Simulation summary

- CdZn3S3Se (Cm, monoclinic), lattice parameters set to MgZn3S3Se values: HSE06 calculated band gap 2.7 eV
- KLiMnO2 (C2/m, monoclinic), AFM, alternating (010) planes: HISS calculated band gap 3.3 eV
- Si3Ge2Sn (I-4m2): AM05 calculated band gap 0.2 eV
- C4H6AuF6N2P (Pa-3, cubic), uniaxial strain ε = +1% along [110]: HSE06+D3(BJ) (remark: doubtful: the cells may differ in a second way, such as a distortion that only some of them made, so their differences needn't come from the stated change) calculated band gap 5.9 eV
- CuAsS4 (C2/m, monoclinic): sX-LDA calculated band gap 0.0 eV
- Au2NbSe (R-3m): vdW-DF3-opt2 calculated band gap 0.0 eV
- Co3Ag2Cu2 (C2/m, monoclinic): HSE06 calculated band gap 0.0 eV
- Ga3AsTe3 (R3m, rhombohedral), P = 3 GPa: HSE06 calculated band gap 0.0 eV